When AlAs2In2Sb (Imm2, #44) (-1% uniaxial strain parallel to [001]) is calculated with PBE+D3, the E_strain is 0.424 meV atom⁻¹ and the uniaxial stress (tension positive) is -0.454 GPa. We ran SevenNet-l3i5 (machine-learned potential) on double perovskite O6Pb2SbSc (ε_biax = -1.5% in the (111) plane) (remark: doubtful: the cells may differ in a second way, such as a distortion that only some of them made, so their differences needn't come from the stated change) and found that its E_strain is 4.556 meV atom⁻¹ and its mean in-plane stress σ∥ (positive = tensile) is -4.041 GPa.